Crystal, Symmetry, Case, Theory, Remark, Theoretical band-gap energy [eV], experimental value
cubic Ba2CaMoO6, Fm-3m, -, PBEsol, -, 2.1, -
Y4Bi2NbSbSe14, C2/m, -, PBE0, "doubtful: the run may have ended in a false, metastable or unconverged electronic or spin state", 0.0, -
trigonal As2Ga3P, P3m1, -, GW (G0W0@LDA), -, 0.9, -
Sr2ZrTiO6, I4/m, -, PBE0, -, 5.0, -
hexagonal Nb3S4, P63/m, -, r2SCAN, -, 0.0, "band gap 0 eV (a metal, no gap)"
cubic Ba3NP, Pm-3m, -, PBEsol, -, 0.0, -
MoTiN2, R-3m, on the lattice of ZrTiN2, PBE, -, 0.0, -
Rb6PAs, P-6m2, -, PBE+D3(BJ), -, 0.0, -